Calculated properties

Crystal, Case, Method, Remark, Isotropic ²⁹Si hyperfine coupling a [MHz], Axial ²⁹Si hyperfine coupling b (A∥ = a + 2b) [MHz]
Si, "gallium–iron complex (Ga_{Si}–Fe_{i}), charge +1, spin 2, about Cs symmetry, nucleus: Si with 3 Si at 2.35 to 2.37 Å, 1 Ga at 2.44 Å and 1 Fe at 2.81 Å, 2.81 Å from the atom with the most spin", PBEsol on HSE06 geometries, the isotropic part lacks core polarization, -8.87, -0.84